Computed values

When Sr2AlNbO6 (Fm-3m) is calculated with PBEsol, the static dielectric constant is 28.1. Measurements on Sr2AlNbO6 (Fm-3m) find a static permittivity of 25 (ceramic, microwave frequency). When RuLiF6 (R-3, #148) is calculated with SevenNet-l3i5 (machine-learned potential), the formation energy is -2.12 eV per atom. We ran PBEsol on Al2Sr2O5 (C2/m, #12) and found that its volume is 12.7 Å³ per atom. When Na6OTe2 (P-3m1, #164) is calculated with r2SCAN, the formation energy is -1.20 eV per atom. We ran CAM-B3LYP on zinc metasilicate (Amm2, #38) (lattice parameters set to ZnGeO3 values) and found that its calculated smallest direct gap is 7.713 eV. When BeZn3O4 (I-42m) is calculated with r2SCAN+D3(BJ), the lowest optical phonon at the zone centre (negative if imaginary) is 143.8 cm⁻¹, the mean electronic relative permittivity is 3.880, the long-wavelength refractive index (mean over directions) is 1.970 and the birefringence (extraordinary less ordinary index) is -0.001. We ran PBEsol on AlCuNi (Imm2, #44) and found that its Poisson's ratio (Hill average) is 0.349, its longitudinal speed of sound in a polycrystal is 5.853 km/s, its transverse speed of sound in a polycrystal is 2.817 km/s and its elastic Debye temperature is 415.4 K. We ran r2SCAN on CuIrHf (Cmcm, #63) (-1.5% equibiaxial strain in (010)) and found that its calculated band gap is 0.00 eV. We ran HSE06 on VAg2PO6 (C2/m, #12) (-1% equibiaxial strain in (010)) and found that its calculated smallest direct gap is 3.255 eV. We ran PBEsol on Ga6PtNiCo4 (I4/mmm, #139) and found that its lowest optical phonon at the zone centre (negative if imaginary) is 48.78 cm⁻¹. When PtZr2H2 (I4/mmm, #139) is calculated with SevenNet-0 (machine-learned potential), the volume is 13.3 Å³ per atom. We ran PBEsol on Sr3S2Se (P-3m1) and found that its bulk modulus is 50 GPa. When PdRb2F3Cl (Amm2, #38) (+6.75% shear deformation between [001] and [010]) is calculated with SevenNet-l3i5 (machine-learned potential) (remark: without LO-TO splitting), the highest zone-center phonon frequency is 464 cm⁻¹. We ran r2SCAN on MoCr3W2 (Amm2, #38) (remark: doubtful: the reference from which the result counts may be unsound) and found that its formation energy is 0.21 eV per atom. We ran HSE06+BSE on SnSrNa2Cl6 (R3, #146) and found that its binding energy of the lowest direct exciton is 0.887 eV, its energy of the lowest bright exciton is 3.828 eV and its refractive index at 589 nm with excitons is 2.024. When Zn2MgSrSi2 (P-3m1, #164) is calculated with optB86b-vdW, the formation energy is -0.28 eV per atom. We ran PBEsol on La4Pt4SbAs3 (Imm2) and found that its formation energy is -1.26 eV per atom. When AlGa2N2Sb (P3m1, #156) is calculated with MACE-MPA-0 (machine-learned potential) (remark: doubtful: the cell is unstable against strain in DFT), the bulk modulus is 57 GPa. When AuRuZrMg (P4mm, #99) is calculated with HSE06, the density of states within about 0.2 eV of the Fermi level is 0.347 states/eV per atom and the mean Fermi velocity is 6.420 10⁵ m/s. When BaRh3B2 (P6/mmm) (-1% biaxial strain in the (0001) plane) is calculated with r2SCAN, the lowest optical phonon at the zone centre (negative if imaginary) is 86.67 cm⁻¹. We ran PET-MAD-S 1.6 (machine-learned potential) on Sn2PbS2Se (Cmc21, #36) and found that its formation energy is -0.52 eV per atom. We ran LDA on Be4SeO3 (P-43m) (remark: doubtful) and found that its mean electronic relative permittivity is 4.207 and its long-wavelength refractive index (mean over directions) is 2.051. We ran PBEsol on SnHf2 (I4/mmm, #139) and found that its lowest optical phonon at the zone centre (negative if imaginary) is 145.8 cm⁻¹. We ran HSE06 on Zn3Cd3SeTe5 (P3m1, #156) and found that its calculated smallest direct gap is 1.184 eV. When AlInN2 (R-3m, #166) (+2.4% equibiaxial strain in (0001)) is calculated with PBEsol, the volume is 10.8 Å³ per atom. We ran r2SCAN+SOC on GaIrCa2N (P4/mmm, #123) and found that its volume is 19.1 Å³ per atom. When Ti3TeSe (Cmcm, #63) is calculated with r2SCAN+D3(BJ), the density of states within about 0.4 eV of the Fermi level is 0.653 states/eV per atom, the highest zone-centre vibration of the computed cell is 318.3 cm⁻¹ and the energy of mixing from Ti3Te2 and Ti3Se2 in the I4/mmm structure is 9.343 meV/atom. When Ni2SrB2N (I4/mmm, #139) is calculated with r2SCAN, the density of states within about 0.2 eV of the Fermi level is 0.498 states/eV per atom, the Drude plasma energy (mean over directions) is 4.473 eV, the Drude plasma energy (in the basal plane) is 4.643 eV, the Drude plasma energy (along c) is 4.114 eV, the resistivity times mean free path, ρλ (mean over directions) is 11.24 10⁻¹⁶ Ω m² and the resistivity times mean free path, ρλ (in the basal plane) is 10.79 10⁻¹⁶ Ω m². We ran PBEsol on ZrSbSe (Immm, #71) and found that its volume is 22.6 Å³ per atom. When Mo3Ta (Fm-3m, #225) is calculated with PBEsol (remark: without LO-TO splitting), the highest zone-center phonon frequency is 238 cm⁻¹. When LiSbF6 (Fm-3m) is calculated with HSE06, the calculated smallest direct gap is 7.581 eV. We ran mTASK on strontium nitride fluoride (R-3m, #166) (remark: doubtful) and found that its hole mass (harmonic mean over directions) is 3.611 m_e.